Calculations on a Zn atom (bonded to 4 O; 3.87 Å from the defect) at an O vacancy holding one H (charge +1; as H on metal; the missing O was bonded to 4 Zn; nearest metals Zn at 1.9 Å, Zn at 2.0 Å, Zn at 2.0 Å, Zn at 2.4 Å and Zn at 3.1 Å) in non-crystalline Ga-Zn oxide of metal composition Ga:Zn = 1:5 with r²SCAN (remark: not checked against measurements; a learned potential made the glass; without the cell's charged background, about 0.2 eV higher per unit of positive charge; with the core hole its sign may differ) yield an initial-state contribution to the Zn 1s binding energy shift from the average over Zn atoms in the defect-free film of -0.23 eV and a defect-induced initial-state shift in the Zn 1s binding energy of the same atom of -0.14 eV.

With r²SCAN, we obtain for a Zn atom (bonded to 4 O; to 5 O without the defect; 2.67 Å from the defect) at interstitial H (charge -1; as H on metal; nearest metals Zn at 1.7 Å, In at 2.0 Å, Zn at 2.7 Å, In at 2.8 Å and Zn at 2.9 Å) in non-crystalline In-Zn oxide of metal composition In:Zn = 1:2 (remark: not checked against measurements; a learned potential made the glass; usually not the lowest form at this charge; includes a lasting rearrangement of the glass; without the cell's charged background, about 0.2 eV higher per unit of positive charge; with the core hole its sign may differ) an initial-state contribution to the Zn 1s binding energy shift from the average over Zn atoms in the defect-free film of -0.14 eV and a defect-induced initial-state shift in the Zn 1s binding energy of the same atom of 0.36 eV.

With r²SCAN, we obtain for a Zn atom (bonded to 4 O; 2.37 Å from the defect) at interstitial H (charge +1; as a hydroxyl; nearest metals Zn at 2.4 Å, Zn at 2.4 Å, Zn at 2.4 Å, Zn at 2.7 Å and Ga at 2.7 Å) in amorphous Ga-Zn oxide (Ga:Zn = 1:1) (remark: not checked against measurements; a learned potential made the glass; without the cell's charged background, about 0.2 eV higher per unit of positive charge; with the core hole its sign may differ) an initial-state contribution to the Zn 1s binding energy shift from the average over Zn atoms in the defect-free film of 0.61 eV and a defect-induced initial-state shift in the Zn 1s binding energy of the same atom of 0.34 eV.